Computed values

A Zn atom (bonded to 4 O; 3.95 Å from the defect) at an O vacancy (charge 0; the missing O was bonded to 1 In and 3 Zn; nearest metals Zn at 1.3 Å, Zn at 1.5 Å, Zn at 2.1 Å, In at 2.6 Å and In at 3.4 Å) in amorphous In-Zn oxide (In:Zn = 1:5) was studied in LAK on r2SCAN geometries (remark: such values missed their lab check; a learned potential made the glass; includes a lasting rearrangement of the glass), where its zinc-67 quadrupolar coupling C_Q equals 24.7 MHz.

Within DFT (r2SCAN), a Zn atom (bonded to 4 O at 1.95 to 2.16 Å) in a-Ga-Zn-O (cation ratio Ga:Zn = 1:5) (defect-free, melt-quenched sample 5) (remark: such values missed their lab check; a learned potential made the glass) is found to have a zinc-67 quadrupolar coupling C_Q of 27.1 MHz and a quadrupolar asymmetry parameter η_Q of 0.40.

Within HSE06 on r2SCAN geometries, a Zn atom (bonded to 4 O; 3.43 Å from the defect) at an O vacancy (charge 0; the missing O was bonded to 3 Ga; nearest metals Ga at 1.4 Å, Ga at 1.7 Å, Ga at 2.4 Å, Zn at 3.4 Å and Zn at 3.7 Å) in a-Ga-Zn-O (cation ratio Ga:Zn = 1:2) (remark: such values missed their lab check; a learned potential made the glass; includes a lasting rearrangement of the glass) is found to have a zinc-67 quadrupolar coupling C_Q of -18.0 MHz.